Sn₂ZrSiO₈ in C2/m, monoclinic / MACE-MPA-0 (machine-learned potential) / lowest optical phonon at the zone centre (negative if imaginary) 72.15 cm⁻¹
VTaNb2N4 in R-3m / MACE-MPA-0 (machine-learned potential) / lowest optical phonon at the zone centre (negative if imaginary) -51.35 cm⁻¹
W₂MoO₉ (tungsten molybdenum oxide) in Cmmm, orthorhombic / PW91 / lowest optical phonon at the zone centre (negative if imaginary) -366.8 cm⁻¹
Co₃Ta₃Ge₂Si in P-6, hexagonal / SevenNet-0 (machine-learned potential) / lowest optical phonon at the zone centre (negative if imaginary) 66.73 cm⁻¹
tetragonal ZrOS in P4/nmm, -3% uniaxial strain along [110] / PBEsol / lowest optical phonon at the zone centre (negative if imaginary) 168.6 cm⁻¹
α-PbO in P4/nmm, -1.5% biaxial strain in the (001) plane / rev-vdW-DF2 / lowest optical phonon at the zone centre (negative if imaginary) 82.50 cm⁻¹
O3-lithium cobalt oxide / PBE / lowest optical phonon at the zone centre (negative if imaginary) 223.7 cm⁻¹
indium nitride (InN), (0001) in-plane biaxial strain of +1.5%, no out-of-plane cell relaxation / PBE+D3(BJ) / lowest optical phonon at the zone centre (negative if imaginary) 81.20 cm⁻¹